C6O3N6 (P21), (110) surface | r2SCAN+rVV10 | surface energy 0.18 J/m²
Mg2GeO4 (C2/m) | DFT-r2SCAN | formation energy -2.39 eV per atom
Bi3CuTi5 (P63/mcm) | DFT-r2SCAN | density 9.18 g/cm³ | energy above competing phases 16 meV/atom | cohesive energy 4.01 eV/atom | states at Fermi level 0.55 per eV per atom
AlPt3Fe2 (Cmmm), (131) surface plane | DFT-r2SCAN | work function 4.67 eV
Ta6C3N (R3) | the bands' velocities (r2SCAN, with PBEsol's spin-orbit correction) | plasma energy in r2SCAN 3.05 eV
Ga8Cu3Ca3 (Immm) | DFT-r2SCAN | product of λ and the phonons' mean square energy in r2SCAN, with any correction for spin-orbit coupling 89 meV² | logarithmic mean energy of the phonons that couple 13.9 meV
CaZnSn2As4 (I-4), (101) surface | r2SCAN+rVV10 (remark: may be polar) | surface energy 0.71 J/m²
Sc4MgS7 (Cm), (31-1) surface plane | r2SCAN+rVV10 | surface energy 0.79 J/m²
Hf2AlC MAX phase (P63/mmc) | DFT-r2SCAN | ratio of the second-greatest to the greatest of the three principal plasma energies 1 | share of sunlight that a flat surface absorbs 49 % | transmittance of daylight through a film 10 nm thick 34 % | plasmonic quality −ε1/ε2 at 633 nm 0.00 | reflectance at 633 nm 47 % | contrast of the reflectance between polarisations at 633 nm 11 points
Ca3SrO4 (Pm-3m) | Boltzmann equation in r2SCAN | share of the lattice thermal conductivity that is tunnelling between modes at 300 K by the Boltzmann equation in r2SCAN 3.00 % | ratio of the best direction's lattice thermal conductivity to the worst's at 300 K by the Boltzmann equation in r2SCAN 1.00 | lattice thermal conductivity in its worst direction at 300 K by the Boltzmann equation in r2SCAN 10.97 W/(m K) | mean width of the phonons, as a share of their frequency, at 300 K by the Boltzmann equation in r2SCAN 2.90 % | mean lattice thermal conductivity in r2SCAN at 300 K 10.97 W/(m K)
SnCaBa (Pnma) | the Wannier-Mott model (on r2SCAN's masses and permittivity) (remark: by the Wannier-Mott model) | calculated binding energy of the exciton that the optical gap counts 0.06 eV
CaCdSn (P-62m) | DFT-r2SCAN | density 5.67 g/cm³ | energy above competing phases 14 meV/atom | cohesive energy 2.72 eV/atom | states at Fermi level 0.11 per eV per atom